Computed values

1. O4VW (Cmmm, no. 65), NSP calculation: DFT (PBE) density of states N(E) averaged over approximately EF ± 0.4 eV 0.624 states/eV per atom, energy difference E − EFM (reference initialized as FM) 133.6 meV per V atom
2. Ti3CN2 (P-3m1): DFT (PBEsol) cell volume per atom 9.5 A^3/atom